Calculated properties

Sn2MnO4 (space group P42/mbc) by CHGNet 0.3.0 (machine-learned potential) (remark: not the ground state; without LO-TO splitting) → top zone-centre optical mode 449 cm⁻¹
PdNiAs (palladium nickel arsenide) (space group P-62m) by HSE06 (remark: without LO-TO splitting) → top zone-centre optical mode 255 cm⁻¹